| Formula | Space group | System | Theory | Remark | Result |
|---|---|---|---|---|---|
| Al2O3/4H-SiC(0001) | - | O atom (bonded to 1 C at 1.49 Å and 2 Al at 1.75 to 2.17 Å; 2.1 Å from the defect's centre; 0.6 Å into the amorphous Al2O3 from the interface at the C face (000-1) of 4H-SiC) at an O vacancy (charge +2; 1.8 Å into the amorphous Al2O3 from the interface at the C face (000-1) of 4H-SiC) in a stack | PBEsol ΔSCF on HSE06 geometries | atoms' shifts narrowly missed their lab check; one small model of the interface; includes a wider rearrangement of the stack; atoms move off their sites | O 1s CLS vs. the same atom with the defect absent 1.30 eV; O 1s initial-state shift referenced to the same atom without the defect 1.37 eV; O 1s chemical shift due to final-state effects, relative to the same atom in the defect-free system -0.07 eV |
| zinc-blende GaAs | F-43m | Ga on As's site next to Zn on Ga's site, charge 0, spin 1/2, about Cs symmetry, nucleus: As with 4 Ga at 2.45 to 2.46 Å, 8.03 Å from the atom with the most spin, mean of 2 alike | DD-PBE0 on HSE06 geometries | probably depends on the cell's size | net spin within the atom's Voronoi cell 0.022 electrons |
| outward N diffusion at the Si-terminated h-MoSi2(10-11) surface | - | the most weakly bound atom of an adsorbed layer of 5.6 N atoms/nm² (4 per cell), with the others left on the surface, from its most stable site 2.15 to 4.3 Å deep to that up to 2.15 Å deep | rev-vdW-DF2 | not checked against measurements; the layer reconstructs the surface, and other reconstructions may be lower; a lower route may have been missed | overall ΔE‡ (no ZPE correction) 0.56 eV; ZPE correction to Ea -0.03 eV; rate prefactor ν at 300 °C 8.6e+12 s⁻¹ |
| AlN (P63mc) with Tl on 2.78% of the Al sites (1.3×10²¹ cm⁻³) | - | periodic array of neutral dopants, at the undoped r2SCAN lattice, no spin-orbit coupling | LAK on r2SCAN geometries | not checked against measurements | CB group velocity divided by that of the pristine host, corrected for supercell folding and taken at the level one electron per impurity atom would reach 0.94; spectral weight retained by the unfolded CB at the energy that one electron per dopant would fill it to 85 %; Tl-derived fraction of the conduction band (CB) at the nominal Fermi level for one electron per impurity 4.8 %; replaced-atom character of the undoped conduction band at the energy corresponding to a filling of one electron per dopant 1.9 % |
| monoclinic HfO2(010) between TiN(001) electrodes | - | O atom (bonded to 3 Hf at 1.97 to 2.78 Å; 3.0 Å from the defect's centre; 4.5 Å into the monoclinic HfO2(010) from the electrode's outer plane) at interstitial O (4.1 Å into the monoclinic HfO2(010) from the electrode's outer plane) in a stack | LAK ΔSCF on r2SCAN geometries | atoms' shifts narrowly missed their lab check; one small model of the interface; the stack has a lower, rebuilt form; includes a wider rearrangement of the stack; atoms move off their sites; the oxide's binding energies are probably too high | O 1s BE (vs. EF, calibrated to one measured line) 530.74 eV |
| cation-deficient wurtzite Al0.75Sc0.25N with 2.08% of cation sites vacant to compensate Hf on 6.25% of cation sites | - | (0001) film at -2% biaxial strain, one quasi-random Al32Sc12Hf3N48 cell, uniform polarization reversal through the layered hexagonal structure | r2SCAN meta-GGA | not checked against measurements | ferroelectric switching barrier 327.1 meV per formula unit; energy of the switched state referenced to the as-built state, dopants staying on the same sites 9.0 meV per formula unit; spontaneous polarisation along c, taken as half the switched charge 115.6 μC/cm2 |
| B-niobium pentoxide | #15 | Co interstitial defect | HSE06 hybrid DFT | a lower state may be missing; this method missed its lab check on levels | zero-phonon line for electron capture in charge state +4 3.40 eV; dFC (electron capture, initial charge state +4) 0.82 eV; mean energy of the phonons coupled to electron capture by a center of charge +4 73 meV; lower bound on the Huang–Rhys factor S for electron capture in charge state +4 11.3; classical activation energy for non-radiative electron capture by a centre of charge +4 2.02 eV; peak photon energy emitted if electron capture by the +4 charge state is radiative 2.58 eV |
| amorphous InGaZnO_x (In/Ga/Zn molar ratio 5/1/6) | - | nearest metal to an H on metal at an O vacancy holding one H (charge +1) | HSE06 ΔSCF on r2SCAN geometries | not checked against measurements; a learned potential made the glass; some sites include a lasting rearrangement of the glass | 1σ spread of the In 3d core-level binding-energy shift over 7 sites where that atom is In 0.11 eV; 1σ spread of the Zn 2p core-level binding-energy shift over 8 sites where that atom is Zn 0.12 eV |